First-principles data

δ-HAlO$_2$ in Pmn2$_1$, pressurized to 5 GPa by HSE06@PBE → calculated smallest direct gap 7.890 eV
ordered Sn$_{0.5}$Ge$_{2.5}$N$_4$ in R-3m, uniaxial strain ε = -1% along [1-100] by HSE06@PBE → calculated smallest direct gap 2.184 eV